Computed values

In2BiAs (I-42d, #122) by r2SCAN+rVV10, harmonic -> lowest optical phonon at Γ (negative if imaginary) by r2SCAN 31 cm⁻¹, highest phonon at Γ without the LO shift by r2SCAN 212 cm⁻¹, lowest phonon among the waves that double the cell (negative if imaginary) by r2SCAN 28 cm⁻¹, most imaginary phonon (negative, or 0 if there is none) by r2SCAN 0 cm⁻¹, top of the phonon spectrum by r2SCAN 214 cm⁻¹, mean phonon frequency by r2SCAN 119 cm⁻¹
Sc3CBi (Pm-3m) by r2SCAN, harmonic -> lowest optical phonon at Γ (negative if imaginary) by r2SCAN 122 cm⁻¹, highest phonon at Γ without the LO shift by r2SCAN 478 cm⁻¹, lowest phonon among the waves that double the cell (negative if imaginary) by r2SCAN 30 cm⁻¹, most imaginary phonon (negative, or 0 if there is none) by r2SCAN 0 cm⁻¹, top of the phonon spectrum by r2SCAN 515 cm⁻¹, mean phonon frequency by r2SCAN 227 cm⁻¹
α-Bi2O2(SeO3) (Aem2, #39) by r2SCAN+rVV10, harmonic -> lowest optical phonon at Γ (negative if imaginary) by r2SCAN 18 cm⁻¹, highest phonon at Γ without the LO shift by r2SCAN 817 cm⁻¹, lowest phonon among the waves that double the cell (negative if imaginary) by r2SCAN 13 cm⁻¹, most imaginary phonon (negative, or 0 if there is none) by r2SCAN 0 cm⁻¹, top of the phonon spectrum by r2SCAN 820 cm⁻¹, mean phonon frequency by r2SCAN 294 cm⁻¹
Zr2NiGa3 (Cm, #8) by r2SCAN, harmonic -> lowest optical phonon at Γ (negative if imaginary) by r2SCAN 83 cm⁻¹, highest phonon at Γ without the LO shift by r2SCAN 277 cm⁻¹, lowest phonon among the waves that double the cell (negative if imaginary) by r2SCAN 75 cm⁻¹, most imaginary phonon (negative, or 0 if there is none) by r2SCAN 0 cm⁻¹, top of the phonon spectrum by r2SCAN 281 cm⁻¹, mean phonon frequency by r2SCAN 167 cm⁻¹